Calculated properties

Compound	System	Method	Remark	Result
amorphous InGaZnO₄ generated with a cooling rate of 3 K/ps	O atom (bonded to 2 In and 2 Zn at 2.00 to 2.25 Å), defect-free quenched configuration #5	r2SCAN with semicore states	such values missed their lab check; a learned potential made the glass	¹⁷O quadrupole coupling C_Q (eQV_zz/h) 2.53 MHz
Ga₂O₃ in the amorphous phase	O atom (bonded to 3 Ga; 3.89 Å from the defect) at an O vacancy (charge +2; the missing O was bonded to 2 Ga; nearest metals Ga at 2.4 Å, Ga at 2.7 Å, Ga at 3.0 Å, Ga at 3.3 Å and Ga at 3.5 Å)	HSE06 on r2SCAN geometries	such values missed their lab check; a learned potential made the glass	¹⁷O quadrupole coupling C_Q (eQV_zz/h) 5.32 MHz
amorphous oxide with a metal composition of In:Ga:Zn = 3:1:2	O atom (bonded to 1 In, 1 Ga and 2 Zn; 2.96 Å from the defect) at interstitial H (charge -1; as H on metal; nearest metals Zn at 1.6 Å, In at 2.1 Å, Zn at 2.6 Å, Zn at 2.7 Å and Zn at 3.1 Å)	HSE06 on r2SCAN geometries	such values missed their lab check; a learned potential made the glass; usually not the lowest form at this charge	¹⁷O quadrupole coupling C_Q (eQV_zz/h) -2.95 MHz
a-In-Ga-O (cation ratio In:Ga = 1:1)	O atom (bonded to 2 In and 2 Ga at 1.93 to 2.15 Å), defect-free quenched configuration #1	DFT-r2SCAN	such values missed their lab check; a learned potential made the glass	¹⁷O quadrupole coupling C_Q (eQV_zz/h) -1.81 MHz; asymmetry parameter of the nuclear quadrupole interaction 0.67